Calculated properties

We ran r2SCAN on MgGe(SO4)3 [R3c, No. 161] and found that its maximum clamped-film piezoelectric constant e31,f is 0.25 C/m² and its maximum piezoelectric energy-harvesting figure of merit (FOM) is 1.1 GPa.

We ran r2SCAN on TlV3O6(SeO3)2 [P63, No. 173] and found that its maximum clamped-film piezoelectric constant e31,f is 0.11 C/m² and its maximum piezoelectric energy-harvesting figure of merit (FOM) is 0.11 GPa.

We ran r2SCAN on ZrW2O8 [P213, No. 198] and found that its maximum clamped-film piezoelectric constant e31,f is 0.25 C/m² and its maximum piezoelectric energy-harvesting figure of merit (FOM) is 0.6 GPa.

When SrB2Se6 [Cmc21, No. 36] is calculated with r²SCAN+rVV10 and r²SCAN, the maximum clamped-film piezoelectric constant e31,f is 0.27 C/m² and the maximum piezoelectric energy-harvesting figure of merit (FOM) is 1.2 GPa.

We ran r²SCAN+rVV10 and HSE06 on C8H8Cl2CoN4 [I4122, No. 98] and found that its maximum clamped-film piezoelectric constant e31,f is 0.04 C/m² and its maximum piezoelectric energy-harvesting figure of merit (FOM) is 0.04 GPa.

When AgAlTeSe [I212121, No. 24] is calculated with r²SCAN+rVV10 and r²SCAN, the maximum clamped-film piezoelectric constant e31,f is 0.27 C/m² and the maximum piezoelectric energy-harvesting figure of merit (FOM) is 0.9 GPa.

We ran r2SCAN on Ba3CrO6 [Cmc21, No. 36] and found that its maximum clamped-film piezoelectric constant e31,f is 0.11 C/m² and its maximum piezoelectric energy-harvesting figure of merit (FOM) is 0.1 GPa.

We ran r²SCAN+rVV10 and r²SCAN on Nb2PS10 [P21212, No. 18] and found that its maximum clamped-film piezoelectric constant e31,f is 0.03 C/m² and its maximum piezoelectric energy-harvesting figure of merit (FOM) is 0.01 GPa.

We ran r2SCAN on argyrodite Ag7PS6 and found that its maximum clamped-film piezoelectric constant e31,f is 0.36 C/m² and its maximum piezoelectric energy-harvesting figure of merit (FOM) is 0.92 GPa.

We ran r2SCAN on La2Hf2O7 [Cmc21] and found that its maximum clamped-film piezoelectric constant e31,f is 3.09 C/m².

We ran r2SCAN on LaHfF7 [P21, No. 4] and found that its maximum clamped-film piezoelectric constant e31,f is 0.12 C/m² and its maximum piezoelectric energy-harvesting figure of merit (FOM) is 0.21 GPa.

When In2AlF9 [P321, No. 150] is calculated with r2SCAN, the maximum clamped-film piezoelectric constant e31,f is 0.34 C/m² and the maximum piezoelectric energy-harvesting figure of merit (FOM) is 2.2 GPa.